At the r2SCAN level, SrRuF6 (space group P-1) shows a net magnetization of 0.00 μB per atom.
According to r²SCAN+rVV10, platinum chromium oxide (PtCr2O8) (space group C2/m, #12) has a cohesive energy Ec including the spin-orbit interaction of 4.66 eV atom⁻¹.
According to r²SCAN+rVV10, Cu2GeTe3 (copper germanium telluride) (space group Imm2, #44) has a maximum phonon wavenumber of 232 cm^-1, a phonon band center of 131 cm^-1, a Debye characteristic temperature from the first moment of the phonon spectrum of 251 K, a width of the largest phonon bandgap of 11 cm^-1, an energy of zero-point lattice vibrations of 24.3 meV per atom and a heat capacity per unit mass at constant volume and 298 K of 0.247 kJ/(kg K).
At the r²SCAN+U level, åkermanite-type Ba2CoGe2O7 shows a pressure derivative of the highest mode frequency of 9.2 cm-1/GPa, a mode Grüneisen parameter of the highest-frequency phonon of 0.90, a minimum of −∂ln ωi/∂ln V over modes with ωi ≥ 50 cm-1 of 0.14 and a bulk modulus of 83 GPa.